- tetragonal GaRu₂V (P4₂/mmc): BLYP (remark: doubtful: it includes the strain energy of another functional's geometry) ΔE vs. Fm3̄m order 53.39 meV per atom
- trigonal AuPd₂Te₆ (P3̄1m): r²SCAN-L near-Fermi-level density of states (DOS, window half-width ≈ 0.2 eV) 0.534 states/eV per atom
- trigonal GeMgSe₃Zn (P3m1): PET-OMat-S (machine-learned potential) atomic volume 21.1 Å3/atom
- orthorhombic lithium cyanide (LiCN) (Pnma): HSE06 computed VBM–CBM gap 7.39 eV
- trigonal Mn₂Se₆Ti (P3̄m1): HSE12 maximum site-projected spin moment 3.858 Bohr magnetons
- trigonal AgIn₂NiPd₂ (P3m1), biaxially strained by -1% in the (112̄0) plane: HISS near-Fermi-level density of states (DOS, window half-width ≈ 0.2 eV) 0.301 states/eV per atom, energy relative to the unstrained structure 1.741 meV per atom, average of the two in-plane principal stresses (tension taken as positive) -2.071 GPa
- orthorhombic MgOSc₃ (Cmmm): vdW-DF3-opt2 near-Fermi-level density of states (DOS, window half-width ≈ 0.2 eV) 0.638 states/eV per atom
- Zn3PbHg2S6 (P1), on the lattice of Zn3CdHg2S6: PBEsol0 computed smallest direct gap 2.906 eV
- tetragonal spinel O₄V₂Zn, biaxially strained by +3% in the (100) plane: r2SCAN net magnetization 0.00 Bohr magnetons per atom
- orthorhombic CdCsMg₃P₃ (Pmm2): r2SCAN reciprocal of the direction-averaged inverse hole effective mass 1.344 m0, GH 21.30 GPa, VRH-averaged elastic modulus E 52.61 GPa, νH 0.235, polycrystalline longitudinal sound velocity 4.278 km/s
- rhombohedral tungsten dinitride (WN₂) (R3̄m): WC near-Fermi-level density of states (DOS, window half-width ≈ 0.2 eV) 0.398 states/eV per atom, avg. Fermi velocity vF 4.792 10⁵ m/s
- tetragonal GeHg₂Se₄ (I4̄2m): r2SCAN E_onset (α = 10 μm⁻¹) 2.068 eV, power reflection coefficient at 589 nm 31.44 %, index of refraction n for 589 nm light 3.474, extinction coefficient at 589 nm 0.502, index of refraction n for 193 nm light 1.937, extinction coefficient at 193 nm 1.515
- FePdAs (P4/nmm), on the lattice of FePdP: r2SCAN power reflection coefficient at 589 nm 51.36 %, index of refraction n for 589 nm light 2.983, extinction coefficient at 589 nm 2.944, index of refraction n for 193 nm light 2.042, extinction coefficient at 193 nm 1.724
- orthorhombic HfS₁₂Se₄TaW₆ (Imm2), at 1 GPa: r²SCAN+D3(BJ) near-Fermi-level density of states (DOS, window half-width ≈ 0.4 eV) 0.166 states/eV per atom
- C4H10 (P21/c), at 3 GPa: r²SCAN+D3(BJ) electron effective mass m* 1.81 m0
- trigonal S₂Se₂SnW (P3̄m1): r²SCAN-L near-Fermi-level density of states (DOS, window half-width ≈ 0.2 eV) 0.263 states/eV per atom